First-principles data

[Boltzmann equation in r2SCAN+rVV10] ordered CuTe₀.₅S₀.₅ (No. 115) (remark: without scattering by electrons; metallic, and in good metals electrons carry most of the heat; the lattice part leaves out scattering by electrons, so may be too high): electronic thermal conductivity at 300 K from the Wiedemann–Franz law (r2SCAN) = 34.00 W/(m·K), ratio of the largest to the smallest principal lattice thermal conductivity at 300 K in r2SCAN with van der Waals interactions = 1.09, smallest principal value of the lattice thermal conductivity tensor at 300 K from r²SCAN with van der Waals interactions = 5.11 W/(m·K), average κ_L at 300 K (BTE, r2SCAN) = 5.26 W/(m·K)
[Boltzmann equation in r2SCAN] ZrTe₄ (No. 124) (remark: without scattering by electrons; metallic, and in good metals electrons carry most of the heat; the lattice part leaves out scattering by electrons, so may be too high): electronic thermal conductivity at 300 K from the Wiedemann–Franz law (r2SCAN) = 8.10 W/(m·K), lattice thermal conductivity anisotropy ratio κ_max/κ_min at 300 K (BTE, r2SCAN) = 1.62, minimum over directions of the r2SCAN lattice thermal conductivity (LTC) at 300 K = 3.28 W/(m·K), average κ_L at 300 K (BTE, r2SCAN) = 3.96 W/(m·K)
[r2SCAN] SrGaN (P4/nmm) (remark: without scattering by electrons; metallic, and in good metals electrons carry most of the heat; the lattice part leaves out scattering by electrons, so may be too high): electronic contribution to the thermal conductivity (WF law, PBEsol, 300 K) = 26.00 W/(m·K), lattice thermal conductivity κ_a at 300 K from r2SCAN BTE calculations = 2.28 W/(m·K), b-axis κ_l at T = 300 K obtained by solving the BTE with the r²SCAN functional = 2.28 W/(m·K), lattice thermal conductivity κ_L in the c direction at 300 K from the phonon BTE with the r2SCAN functional = 1.20 W/(m·K), directionally averaged lattice thermal conductivity κ_l at 300 K for a monoisotopic composition (Peierls–Boltzmann equation, r2SCAN) = 1.93 W/(m·K), κ_L along the highest-κ direction at 300 K (r2SCAN, BTE) = 2.28 W/(m·K)
[r2SCAN] CuGeAsTe (No. 160) (remark: without scattering by electrons; metallic, and in good metals electrons carry most of the heat; the lattice part leaves out scattering by electrons, so may be too high): electronic heat conductivity λ_e at 300 K by the Wiedemann–Franz–Lorenz law = 15.00 W/(m·K), lattice thermal conductivity κ_a at 300 K from r2SCAN BTE calculations = 13.00 W/(m·K), b-axis κ_l at T = 300 K obtained by solving the BTE with the r²SCAN functional = 13.00 W/(m·K), lattice thermal conductivity κ_L in the c direction at 300 K from the phonon BTE with the r2SCAN functional = 12.32 W/(m·K), directionally averaged lattice thermal conductivity κ_l at 300 K for a monoisotopic composition (Peierls–Boltzmann equation, r2SCAN) = 13.14 W/(m·K), κ_L along the highest-κ direction at 300 K (r2SCAN, BTE) = 13.00 W/(m·K)